Calculations on one HF molecule in Si27C18O45H54 model of organosilicate glass (SiCOH) with a methyl-to-silicon ratio of 2:3 (at one supercell's bottleneck, with a closest H–O contact of 2.08 Å and its centre 1.94 Å from the nearest atom of the empty host) with transition-state theory on r2SCAN+rVV10 (remark: not checked against measurements; the glass is a bond-switching model; one of the path's saddles is unconfirmed, so the barrier may be too low; a lower path may be missing; uncertain by an order of magnitude or more; a real film may be far more permeable) yield a log10(P in mol/m/s/Pa) for the given cell, dilute-gas regime, 200 °C of -12.2 and a log10(P in mol/m/s/Pa) for the given cell, dilute-gas regime, 400 °C of -12.6.

Calculations on one H2O molecule in amorphous SiO2 (low density) with transition-state theory on PBE0-D3(BJ) on r2SCAN+rVV10 geometries (remark: not checked against measurements; the glass is a bond-switching model; uncertain by an order of magnitude or more; a real film may be far more permeable; in some cells what the saddle joins is unconfirmed, or a lower path may be missing, or the top is approximate, as no saddle converged, or one of the path's saddles is unconfirmed, so the barrier may be too low) yield a base-10 logarithm of the dilute-gas permeability P in mol/(m s Pa) at 200 °C, median across 5 cells of -12.1, a base-10 logarithm of the dilute-gas permeability P in mol/(m s Pa) at 400 °C, median across 5 cells of -12.6 and a base-10 logarithm of the dilute-gas permeability P in mol/(m s Pa) at 900 °C, median across 5 cells of -13.0.

With transition-state theory on r2SCAN+rVV10, we obtain for one NH3 molecule in Si30C10O55H30 supercell representing OSG (SiCOH) with 1 terminal methyl per 3 Si (remark: not checked against measurements; the glass is a bond-switching model; uncertain by an order of magnitude or more; a real film may be far more permeable; in some cells what the saddle joins is unconfirmed, or a lower path may be missing, or the top is approximate, as no saddle converged) a base-10 logarithm of the dilute-gas permeability P in mol/(m s Pa) at 200 °C, median across 5 cells of -17.9 and a base-10 logarithm of the dilute-gas permeability P in mol/(m s Pa) at 400 °C, median across 5 cells of -16.9.

With transition-state theory on r2SCAN on r2SCAN+rVV10 geometries, we obtain for one Kr atom in amorphous SiCN:H dielectric whose H atomic fraction is 39% (represented by Si36N22C28H54) (remark: not checked against measurements; the glass is a bond-switching model; uncertain by an order of magnitude or more; a real film may be far more permeable) a base-10 logarithm of the dilute-gas permeability P in mol/(m s Pa) at 25 °C, median across 5 cells of -34.8, a base-10 logarithm of the dilute-gas permeability P in mol/(m s Pa) at 200 °C, median across 5 cells of -27.2 and a base-10 logarithm of the dilute-gas permeability P in mol/(m s Pa) at 400 °C, median across 5 cells of -23.3.